- 5-atom Co cluster on bare CoSi2(111), ending in a Si-Co-Si trilayer, lowest flat-lying form: r2SCAN+rVV10 (remark: the flat form isn't level) shortest Co-Co distance in the cluster 2.35 angstrom, distance to the nearest surface Si atom 2.25 angstrom, cluster charge by Bader (QTAIM) partitioning -0.22 e, m_s of the cluster (Hirshfeld, net) 8.1 μ_B, adhesion energy from a single-point free-cluster reference at the supported geometry (positive if bound) 16.67 eV